Sr$_{2}$OTe in P4/nmm by B3LYP → calculated band gap 3.34 eV
TaW$_{2}$S$_{6}$ in Cm by rev-vdW-DF2 → density of states within about 0.2 eV of the Fermi level 0.325 states/eV per atom
ramsdellite TiO$_{2}$ in Pnma, under uniaxial strain of +1.2% in the [001] direction by HSE06 → longest distance from Ti to its first shell of neighbours 2.069 Å, mean transverse strain -0.312 %
VNi$_{3}$Se$_{4}$ in Ima2 by r2SCAN (remark: doubtful: the cells may be in different spin or electronic states, so their differences needn't come from the stated change) → density of states within about 0.4 eV of the Fermi level 0.677 states/eV per atom, energy relative to the P-43m order 77.34 meV/atom
C$_{10}$H$_{7}$F$_{2}$NO$_{3}$S in P$\bar{1}$ by HSE06+D3 → calculated band gap 4.06 eV
Sr5BiPO2 in Cm by HSEsol → calculated band gap 1.56 eV
LaPt$_{3}$ in Pm$\bar{3}$m by PET-OMat-S (machine-learned potential) → bulk modulus 134 GPa
SnGe11 in C222, -1% biaxial strain in the (010) plane by r2SCAN → longest distance from Ge to its first shell of neighbours 2.589 Å, strain normal to the (010) plane 0.676 %
Ag5Pd3Al in Imm2, +1.2% biaxial strain in the (010) plane by r2SCAN → volume 16.3 Å³ per atom
Sc$_{2}$Ga$_{4}$AlInO$_{12}$ in C2 by r2SCAN → electron effective mass 0.36 electron masses
PbTe in P6$_{3}$/mmc by r2SCAN (remark: doubtful) → electron effective mass 0.17 electron masses; vs experimental value: PbTe (Fm-3m): electron mass 0.22 m_e (mean value)
HfZrAsP in P$\bar{6}$m2 by HSE06 → density of states within about 0.2 eV of the Fermi level 0.206 states/eV per atom, shear modulus (Hill average) 83.69 GPa, Young's modulus (Hill average) 210.1 GPa, elastic constant C11 213.4 GPa, elastic constant C12 99.11 GPa, elastic constant C13 102.6 GPa
TiSHCl in R3m by HSE06+D3 → volume 14.6 Å³ per atom
InAsSSe2 in #156 by r2SCAN+rVV10 (remark: doubtful) → hole mass (harmonic mean over directions) 0.561 m_e
CsNa$_{2}$As in R3m by PBEsol+D3 → volume 35.4 Å³ per atom
IrCr$_{2}$SbO$_{8}$ in Cmmm by LDA → density of states within about 0.4 eV of the Fermi level 0.290 states/eV per atom, spin polarisation near the Fermi level 66.53 %, largest spin moment on one atom 2.298 μB